DFT results

crystal	symmetry	method	result
cubic TiWNiAl	F-43m	GGA-PBEsol	elastic constant C44 63.62 GPa; Drude plasma energy (mean over directions) 4.001 eV; resistivity times mean free path, ρλ (mean over directions) 8.167 10⁻¹⁶ Ω m²; Poisson's ratio (Hill average) 0.374; longitudinal speed of sound in a polycrystal 5.104 km/s; transverse speed of sound in a polycrystal 2.292 km/s
tetragonal ScPt5S	P4/mmm	GGA-PBEsol	resistivity at 300 K 39.2 μΩ cm